{"formula": "In5PAs2Sb2", "sg": "Imm2, No. 44", "case": "strained +1.2% in shear between [100] and [001]", "xc": "PET-MAD-S 1.6 (machine-learned potential)", "lowest q = 0 optical phonon frequency ν_opt (minus sign if imaginary) [cm-1]": 39.59}
{"formula": "MgYRhCu", "sg": "F-43m, No. 216", "xc": "DFT-PBEsol", "lowest q = 0 optical phonon frequency ν_opt (minus sign if imaginary) [cm-1]": 93.56, "electron-phonon coupling parameter": 0.751, "mean free path of electrons at 300 K [nm]": 3.542}